Calculated properties

PET-MAD-S 1.6 (machine-learned potential) predicts that intermetallic HfIr₆Sn (Amm2, No. 38) has a bulk modulus of 255 GPa.

mBJ gives MgLa₂GeO₆ (R-3, No. 148) (-2% biaxial strain in the (0001) plane) (remark: doubtful) a hole mass (harmonic mean over directions) of 1.899 m_e.